crystal	symmetry	system	functional	remark	surface energy [J/m²]
Hf3Ir3GaGe2	P-62m, no. 189	(10-10) surface plane, 11.3 Å slab	HSE	doubtful: it includes the strain energy of another functional's geometry	2.74